First-principles data

Zr5Te4 (I4/m, tetragonal), zirconium-site lutetium (7-fold site), 1 in 15 / PET-MAD-S 1.6 (machine-learned potential) / substitution energy: -0.24 eV
alpha-V2O5 (Pmmn, orthorhombic), oxygen-site phosphorus (1-fold site), 1 in 20 / PBEsol / substitution energy: 2.44 eV
YbNi2B2C (I4/mmm), Ge substituting for C, 1 in 5 / r²SCAN+SOC (remark: doubtful: it includes the strain energy of another functional's geometry) / substitution energy: 2.68 eV
L12 TiPd3 (Pm-3m, cubic), titanium-site cobalt, 1 in 8 / PBEsol / substitution energy: 2.69 eV